DFT results

HfTiSnS6 in R-3, No. 148, R-3 atomic arrangement with 0% mixed pairs | rev-vdW-DF2 | E − E(R3 ordering) 4.496 meV/atom